First-principles data

PBE0-D3(BJ)//ωB97X-D3(BJ) gives the pre-reaction complex of the gas-phase oxidative addition Ir(Me-amd)(CO)2 + CH3OH → IrH(Me-amd)(CH3O)(CO)2 (singlet; Me-amd: N,N'-dimethylacetamidinate) (remark: not checked against measurements) an enthalpy relative to the separated reactants at 298 K of -26.4 kJ/mol. rev-vdW-DF2 predicts that the Si2H6* → SiH3SiH2* + H* step on CsCl-type RuSi(110) with Ru/Si termination and a PF3 precoverage of 3.1 nm⁻² (0.97 nm² cell) (remark: this method missed its lab check on clean surfaces' barriers) has an apparent activation energy relative to the gas-phase reactant of -1.41 eV and a coverage-induced shift of the transition-state energy from its clean-surface value, both relative to the gas phase of 0.91 eV. rev-vdW-DF2 gives SiH3SiH2SiH2* on CO-precovered Si-terminated t-MoSi2(112) (9.7 CO per nm²) (1.24 nm² cell) (remark: the surface itself rearranges; the layer rearranges into a lower form than its reference; an adsorbed state may be short-lived; the layer has a lower arrangement that the search missed; may include a further rebuilding of the surface) a shortest Si(adsorbate)–Si(surface) bond length of 2.40 Å, a longest silicon-hydrogen bond length in the adsorbate of 1.50 Å and a longest Si-Si bond length in the adsorbate of 2.36 Å. LAK on r2SCAN geometries predicts that an O atom (bonded to 3 In and 1 Zn; 3.71 Å from the defect) at interstitial H (charge -1; as H on metal; nearest metals Zn at 1.7 Å, In at 1.9 Å, In at 2.7 Å, In at 3.3 Å and Ga at 3.3 Å) in amorphous In-Ga-Zn-O (In:Ga:Zn = 5:1:3) (remark: such values missed their lab check; a learned potential made the glass; usually not the lowest form at this charge) has a ¹⁷O quadrupole coupling constant (C_Q) of 1.65 MHz. r2SCAN+rVV10 gives the etch step *TiF2 + *O + HF(g) + H2O(g) → *TiF2-F + *O-H + H2O(g), where F is shared with Ti (HF splitting its H-F bond over TiF2 and O, with H2O as the proton's relay) on fluorinated anatase TiO2(101), with 5.2 terminal F and 5.2 bridging F per nm² (1.16 nm² cell) (remark: not checked against measurements; a higher saddle may lie on the way; the saddle covers only a later part of the step) an activation energy Ea, referenced to the adsorbed state of 0.66 eV, a transition-state energy relative to the separated reactants of -0.31 eV and an effective barrier including desorption, defined as the largest rise from any state to a later state of 1.40 eV. r²SCAN predicts that the (Ge_Al–V_O) defect complex in α-Al2O3 (net spin 1 μB at charge -2 and 0 μB at charge -3) (remark: the same atoms are lower as another defect; a lower electronic state was found; such values missed their lab check) has a photoluminescence linewidth at 0 K for recombination of a valence-band hole with the defect in charge state -3 of 0.63 eV. RPBE//rev-vdW-DF2 gives the reaction (CH3)3CNH2* → CH3C(CH2)(CH3)NH2* + H* on Ir(111) precovered with 2.5 Me-amd per nm² (1.61 nm² cell, Me-amd: N,N'-dimethylacetamidinate) (remark: the reactant is unbound in this method, so this means little) an activation energy from the adsorbed reactant of 1.00 eV. HSE06 gives W_Si in zinc-blende Si0.5Ge0.5 (F-43m) (an ordered alloy, in its lowest form at each charge) (remark: not checked against measurements) a relaxation volume in charge state 0 of 7.4 Å³, a dE_f/dε for biaxial strain in the (001) plane, tension positive, q = 0 of -51 meV/% and a ∂E_form/∂ε for [110] uniaxial loading with free lateral relaxation, tensile strain positive, charge 0 of -25 meV/%. rev-vdW-DF2 gives interfacial In in the Cu(111)/two-layer graphene coincidence supercell (one solute atom per 0.66 nm², matched at 12:13 surface cells, rotated by 16.1°, graphene strained by -1.5% and -1.5%) (remark: the same calculation in r2SCAN missed its lab check; an idealized interface, with no sites tried inside the graphene) a solute-induced change in the work of separation per solute atom in the Rice-Wang model, solute on the Cu side after fracture (negative = embrittling) of -0.23 eV. r2SCAN on r2SCAN+rVV10 geometries predicts that a free-standing (001) film of 6 cation layers cut from polar orthorhombic (Pca21) ZrO2 (polar axis c, 1×2 cell, with 2 × (OH⁻ added on the positive face and H⁺ added on the negative face), doped with 1 Zn for Zr and 1 O vacancy per 53 Å² cell, dopants in the outermost cation layer at the polarization's negative face) (remark: the same calculation in r2SCAN+rVV10 missed its lab check; the doped film is only metastable with the dopants in the middle; includes a rearrangement of a face with the dopants in the middle) has a Zn segregation energy relative to the central layer of the film, negative for favorable segregation of -0.739 eV per Zn. r²SCAN predicts that a Zn atom (bonded to 4 O; 2.98 Å from the defect) at an O vacancy holding one H (charge -1; as H on metal; the missing O was bonded to 2 In and 2 Zn; nearest metals Zn at 1.9 Å, In at 1.9 Å, Zn at 2.4 Å, In at 2.6 Å and Zn at 3.0 Å) in amorphous In-Zn oxide (In:Zn = 1:2) (remark: not checked against measurements; a learned potential made the glass; it may ionize in a larger cell; metals trap two of the electrons, and in HSE06 such forms are almost never as stable as charge +1; without the cell's charged background, about 0.2 eV higher per unit of positive charge; with the core hole its sign may differ) has a Zn 1s BE shift (initial state only) vs. mean Zn BE of the defect-free film of 0.12 eV and a Zn 1s BE shift (initial state only, same atom, defective minus pristine) of 0.11 eV. r2SCAN with half a core hole gives an O atom (of a hydroxyl; neighbours Zn at 2.04 Å (which has 4 O), In at 2.25 Å (6 O), In at 2.37 Å (6 O); H at 0.969 Å; 0.97 Å from the defect) at interstitial H (charge +1; as a hydroxyl; nearest metals Zn at 2.3 Å, Zn at 2.3 Å, In at 2.5 Å, In at 2.6 Å and In at 2.7 Å) in amorphous oxide of In and Zn in the atomic ratio 5:1 (remark: such values missed their lab check; a learned potential made the glass) an O K-edge XANES onset shift (same atom, with defect minus without) of 2.34 eV and a change in oxygen K-edge X-ray absorption centroid energy from that of the same atom without the defect of 1.37 eV.